First-principles data

* In$_3$Ga$_3$P$_2$As$_4$ in No. 6: PBEsol Hill shear modulus 35.01 GPa, Hill Young's modulus E$_H$ 89.20 GPa, max. Γ phonon freq. (computed cell) 329.5 cm^-1, energy of mixing ΔE$_{mix}$ (reference states: In$_3$PAs$_2$ and Ga$_3$PAs$_2$, both in space group Pm) 21.75 meV atom⁻¹, ν$_{VRH}$ 0.274, Vickers hardness predicted by an empirical model 5.287 GPa
* Y$_5$Bi$_4$Se in No. 87: SevenNet-l3i5 (machine-learned potential) Hill shear modulus 23.08 GPa, Hill Young's modulus E$_H$ 59.98 GPa, elastic tensor component C$_{11}$ 107.4 GPa, elastic tensor component C$_{12}$ 28.45 GPa, elastic tensor component C$_{13}$ 12.92 GPa, elastic tensor component C$_{33}$ 125.5 GPa
* BaHBr$_2$ in No. 10: optPBE-vdW Hill shear modulus 9.15 GPa, Hill Young's modulus E$_H$ 24.57 GPa, ν$_{VRH}$ 0.342, polycrystalline longitudinal elastic wave velocity v$_l$ 3.018 km/s, aggregate shear-wave velocity V$_S$ 1.479 km/s, elastic Debye temperature θ$_D$ 159.9 K
* Sr2Nb2O7 in C2/m: PBEsol Hill shear modulus 23.43 GPa, Hill Young's modulus E$_H$ 64.27 GPa, ν$_{VRH}$ 0.371, polycrystalline longitudinal elastic wave velocity v$_l$ 5.308 km/s, aggregate shear-wave velocity V$_S$ 2.400 km/s
* CrPd$_3$Cu$_3$ in No. 176: PET-OMat-S (machine-learned potential) (remark: not the ground state) Hill shear modulus 37.20 GPa, Hill Young's modulus E$_H$ 102.6 GPa, elastic tensor component C$_{11}$ 198.5 GPa, elastic tensor component C$_{12}$ 134.0 GPa, elastic tensor component C$_{13}$ 91.11 GPa, elastic tensor component C$_{33}$ 241.8 GPa
* ZrNbV$_4$Ir$_2$ in No. 6: PET-MAD-S 1.6 (machine-learned potential) Hill shear modulus 85.21 GPa, Hill Young's modulus E$_H$ 221.5 GPa, max. Γ phonon freq. (computed cell) 325.6 cm^-1, energy of mixing ΔE$_{mix}$ (reference states: ZrNb$_5$Ir$_2$ and ZrV$_5$Ir$_2$, both in space group P$\bar{4}$m2) 17.43 meV atom⁻¹, ν$_{VRH}$ 0.300, polycrystalline longitudinal elastic wave velocity v$_l$ 5.325 km/s
* Rh$_4$PtGa$_5$ in No. 123: MACE-MPA-0 (machine-learned potential) Hill shear modulus 32.81 GPa, Hill Young's modulus E$_H$ 92.89 GPa, elastic tensor component C$_{11}$ 221.2 GPa, elastic tensor component C$_{12}$ 153.8 GPa, elastic tensor component C$_{13}$ 176.4 GPa, elastic tensor component C$_{33}$ 195.8 GPa
* monoclinic Mg₆SeSTe₄ in Cm: PET-OMat-S+D3(BJ) (machine-learned potential) Hill shear modulus 12.62 GPa, Hill Young's modulus E$_H$ 34.40 GPa, max. Γ phonon freq. (computed cell) 328.2 cm^-1, energy of mixing ΔE$_{mix}$ (reference states: Mg$_3$STe$_2$ and Mg$_3$SeTe$_2$, both in space group Imm2) 0.416 meV atom⁻¹, ν$_{VRH}$ 0.363, polycrystalline longitudinal elastic wave velocity v$_l$ 4.048 km/s
* MgCdZn3Te5 in R3m: PET-OMat-S+D3(BJ) (machine-learned potential) Hill shear modulus 16.33 GPa, Hill Young's modulus E$_H$ 43.46 GPa, elastic tensor component C$_{11}$ 67.68 GPa, elastic tensor component C$_{12}$ 30.98 GPa, elastic tensor component C$_{13}$ 27.32 GPa, elastic tensor component C$_{33}$ 79.23 GPa
* RbScF$_2$Cl$_2$ in No. 123: PET-MAD-S 1.6 (machine-learned potential) Hill shear modulus 23.19 GPa, Hill Young's modulus E$_H$ 59.23 GPa, elastic tensor component C$_{11}$ 129.7 GPa, elastic tensor component C$_{12}$ 13.46 GPa, elastic tensor component C$_{13}$ 16.21 GPa, elastic tensor component C$_{33}$ 65.38 GPa
* AgAlSiTeSe$_3$ in No. 1: r²SCAN Hill shear modulus 19.04 GPa, Hill Young's modulus E$_H$ 48.57 GPa, energy of mixing ΔE$_{mix}$ (reference states: AgAlSiTe$_4$ and AgAlSiSe$_4$, both in space group I$\bar{4}$) 10.34 meV atom⁻¹, ν$_{VRH}$ 0.275, polycrystalline longitudinal elastic wave velocity v$_l$ 3.600 km/s, aggregate shear-wave velocity V$_S$ 2.004 km/s
* trigonal francium thorium iodide (Fr₂ThI₆) in P3̄m1: PET-MAD-S 1.6 (machine-learned potential) Hill shear modulus 3.49 GPa, Hill Young's modulus E$_H$ 8.83 GPa, elastic tensor component C$_{11}$ 12.29 GPa, elastic tensor component C$_{12}$ 5.02 GPa, elastic tensor component C$_{13}$ 2.12 GPa, elastic tensor component C$_{33}$ 12.98 GPa
* Mn$_2$CoAl in No. 99: SevenNet-l3i5 (machine-learned potential) Hill shear modulus 81.02 GPa, Hill Young's modulus E$_H$ 212.2 GPa, elastic tensor component C$_{11}$ 246.4 GPa, elastic tensor component C$_{12}$ 188.4 GPa, elastic tensor component C$_{13}$ 152.4 GPa, elastic tensor component C$_{33}$ 213.8 GPa
* Pt$_8$Ge in No. 139: PET-MAD-S 1.6 (machine-learned potential) Hill shear modulus 28.18 GPa, Hill Young's modulus E$_H$ 80.88 GPa, elastic tensor component C$_{11}$ 251.8 GPa, elastic tensor component C$_{12}$ 164.9 GPa, elastic tensor component C$_{13}$ 200.9 GPa, elastic tensor component C$_{33}$ 231.6 GPa
* CoRh$_2$Se$_3$S in No. 166: PBEsol Hill shear modulus 40.33 GPa, Hill Young's modulus E$_H$ 110.1 GPa, max. Γ phonon freq. (computed cell) 373.6 cm^-1, energy of mixing ΔE$_{mix}$ (reference states: CoRh$_2$S$_4$ and CoRh$_2$Se$_4$, both in space group Fd$\bar{3}$m) 9.117 meV atom⁻¹, ν$_{VRH}$ 0.365, polycrystalline longitudinal elastic wave velocity v$_l$ 5.091 km/s
* Pd$_7$CuAu in No. 8: EAM (force field) Hill shear modulus 45.93 GPa, Hill Young's modulus E$_H$ 127.1 GPa, max. Γ phonon freq. (computed cell) 194.9 cm^-1, energy of mixing ΔE$_{mix}$ (reference states: Pd$_7$Cu$_2$ and Pd$_7$Au$_2$, both in space group C2/m) -7.814 meV atom⁻¹, ν$_{VRH}$ 0.384, polycrystalline longitudinal elastic wave velocity v$_l$ 4.389 km/s
* CaBi$_2$O$_6$ in No. 162: MACE-MPA-0 (machine-learned potential) Hill shear modulus 35.76 GPa, Hill Young's modulus E$_H$ 93.43 GPa, elastic tensor component C$_{11}$ 180.1 GPa, elastic tensor component C$_{12}$ 102.0 GPa, elastic tensor component C$_{13}$ 45.69 GPa, elastic tensor component C$_{33}$ 77.00 GPa
* B19 TiAu in Pmma: MACE-MPA-0 (machine-learned potential) Hill shear modulus 37.40 GPa, Hill Young's modulus E$_H$ 102.7 GPa, ν$_{VRH}$ 0.373, polycrystalline longitudinal elastic wave velocity v$_l$ 3.931 km/s, aggregate shear-wave velocity V$_S$ 1.769 km/s, elastic Debye temperature θ$_D$ 231.0 K
* ZnNbF$_6$ in No. 149: SevenNet-0 (machine-learned potential) Hill shear modulus 14.51 GPa, Hill Young's modulus E$_H$ 37.93 GPa, elastic tensor component C$_{11}$ 41.90 GPa, elastic tensor component C$_{12}$ 23.06 GPa, elastic tensor component C$_{13}$ 25.07 GPa, elastic tensor component C$_{33}$ 74.31 GPa
* VPd in No. 129: MEAM (force field) (remark: doubtful: it relaxed to a cell whose proportions differ from the given one's by over 8%) Hill shear modulus 52.79 GPa, Hill Young's modulus E$_H$ 145.1 GPa, elastic tensor component C$_{11}$ 205.6 GPa, elastic tensor component C$_{12}$ 185.2 GPa, elastic tensor component C$_{13}$ 158.7 GPa, elastic tensor component C$_{33}$ 332.6 GPa
* Ca$_4$O$_3$F$_2$ in No. 12: PBEsol Hill shear modulus 43.72 GPa, Hill Young's modulus E$_H$ 111.5 GPa, ν$_{VRH}$ 0.275, polycrystalline longitudinal elastic wave velocity v$_l$ 6.825 km/s, aggregate shear-wave velocity V$_S$ 3.804 km/s
* Zn$_5$S$_2$SeTe$_2$ in No. 119: MACE-MPA-0 (machine-learned potential) Hill shear modulus 22.05 GPa, Hill Young's modulus E$_H$ 57.88 GPa, elastic tensor component C$_{11}$ 86.83 GPa, elastic tensor component C$_{12}$ 22.67 GPa, elastic tensor component C$_{13}$ 43.44 GPa, elastic tensor component C$_{33}$ 70.79 GPa
* CoPtPdNi in No. 119: PET-OMat-S (machine-learned potential) Hill shear modulus 86.56 GPa, Hill Young's modulus E$_H$ 222.7 GPa, elastic tensor component C$_{11}$ 253.9 GPa, elastic tensor component C$_{12}$ 131.6 GPa, elastic tensor component C$_{13}$ 137.7 GPa, elastic tensor component C$_{33}$ 239.3 GPa
* Zr4AuAs in P4/mcc: SevenNet-0 (machine-learned potential) Hill shear modulus 7.05 GPa, Hill Young's modulus E$_H$ 20.47 GPa, elastic tensor component C$_{11}$ 139.7 GPa, elastic tensor component C$_{12}$ 108.9 GPa, elastic tensor component C$_{13}$ 104.7 GPa, elastic tensor component C$_{33}$ 89.17 GPa
* CoNiAgAl3 in I4/mmm: MACE-MPA-0 (machine-learned potential) Hill shear modulus 51.66 GPa, Hill Young's modulus E$_H$ 137.4 GPa, max. Γ phonon freq. (computed cell) 348.6 cm^-1, energy of mixing ΔE$_{mix}$ (reference states: Co$_2$AgAl$_3$ and Ni$_2$AgAl$_3$, both in space group P4/mmm) 12.19 meV atom⁻¹, ν$_{VRH}$ 0.330, polycrystalline longitudinal elastic wave velocity v$_l$ 5.644 km/s
* Mg$_4$Zn$_3$O$_7$ in No. 139: SevenNet-0+D3(BJ) (machine-learned potential) Hill shear modulus 81.09 GPa, Hill Young's modulus E$_H$ 208.4 GPa, elastic tensor component C$_{11}$ 280.1 GPa, elastic tensor component C$_{12}$ 91.33 GPa, elastic tensor component C$_{13}$ 115.5 GPa, elastic tensor component C$_{33}$ 247.9 GPa
* AcTlSe2 in R-3m: MACE-MPA-0 (machine-learned potential) Hill shear modulus 17.19 GPa, Hill Young's modulus E$_H$ 43.86 GPa, elastic tensor component C$_{11}$ 62.46 GPa, elastic tensor component C$_{12}$ 20.27 GPa, elastic tensor component C$_{13}$ 21.60 GPa, elastic tensor component C$_{33}$ 45.06 GPa
* Cu$_3$AgGe$_4$P$_4$S$_4$ in No. 160: PBEsol Hill shear modulus 33.67 GPa, Hill Young's modulus E$_H$ 89.03 GPa, elastic tensor component C$_{11}$ 125.0 GPa, elastic tensor component C$_{12}$ 66.12 GPa, elastic tensor component C$_{13}$ 52.69 GPa, elastic tensor component C$_{33}$ 158.9 GPa
* Zn$_2$Sn$_2$PSb$_3$ in No. 5: PET-OMAD-S (machine-learned potential) Hill shear modulus 22.67 GPa, Hill Young's modulus E$_H$ 59.07 GPa, ν$_{VRH}$ 0.303, polycrystalline longitudinal elastic wave velocity v$_l$ 3.790 km/s, aggregate shear-wave velocity V$_S$ 2.016 km/s, elastic Debye temperature θ$_D$ 219.7 K
* CaAg$_2$In in No. 194: SevenNet-l3i5 (machine-learned potential) Hill shear modulus 19.08 GPa, Hill Young's modulus E$_H$ 50.86 GPa, elastic tensor component C$_{11}$ 84.95 GPa, elastic tensor component C$_{12}$ 49.65 GPa, elastic tensor component C$_{13}$ 31.72 GPa, elastic tensor component C$_{33}$ 68.54 GPa
* BaCaSr$_2$Zn$_2$Bi$_4$ in No. 8: PET-OMat-S+D3(BJ) (machine-learned potential) Hill shear modulus 15.61 GPa, Hill Young's modulus E$_H$ 40.03 GPa, max. Γ phonon freq. (computed cell) 165.5 cm^-1, energy of mixing ΔE$_{mix}$ (reference states: BaSrZnBi$_2$ and CaSrZnBi$_2$, both in space group Cmc21) 0.897 meV atom⁻¹, ν$_{VRH}$ 0.282, polycrystalline longitudinal elastic wave velocity v$_l$ 2.775 km/s
* cadmium tin phosphide chalcopyrite: PBEsol Hill shear modulus 30.16 GPa, Hill Young's modulus E$_H$ 78.38 GPa, elastic tensor component C$_{11}$ 91.23 GPa, elastic tensor component C$_{12}$ 51.88 GPa, elastic tensor component C$_{13}$ 52.43 GPa, elastic tensor component C$_{33}$ 89.55 GPa